First-principles data

wurtzite CoO(0001) with 5.7 bridging OH per nm² (a model of cobalt's native oxide) versus methylated amorphous SiO2 (a model of SiOCH), with 2.8 Si-CH3 and 1.4 OH per nm², initial uptake of bis(ethylcyclopentadienyl)ruthenium after the inhibitor butanethiol (100 Pa; a layer with a one-molecule gap in each cell wherever it stays), 10 Pa precursor partial pressure
functional: transition-state theory on HSE06-D3(BJ)//r2SCAN+rVV10 (no better than guessing on published processes)
remark: r2SCAN+rVV10 missed its lab check on sticking probabilities; first steps on ideal surfaces, not a film's selectivity; one patch of a glass that a learned potential made; the limits are for a further step that takes 1 s or no time; the slab may have a lower form; this approach missed its lab check on selectivity; uptake on SiOCH may be too high; uptake on oxidised Co may be too low
lower bound of log10 of the oxidized-Co-to-SiOCH uptake-rate ratio at 150 °C: -19.2
upper bound on log10(r_ox-Co/r_SiOCH) at 150 °C: -15.8